Computed values

Crystal	Space group	Theory	Remark	Result
CI$_{2}$OS	P2$_{1}$/c, monoclinic	HSE06+D3(BJ)	-	bulk modulus B 9 GPa
Co$_{3}$Fe	Pmmn, orthorhombic	HSE06	doubtful: it includes the strain energy of another functional's geometry	formation energy per atom 0.03 eV/atom
BaY$_{2}$FeO$_{6}$	R$\bar{3}$, rhombohedral	PBEsol	doubtful	atomic volume 14.1 Å3/atom
VFeIrNi	Pmmm, orthorhombic	PBEsol	doubtful	atomic volume 11.9 Å3/atom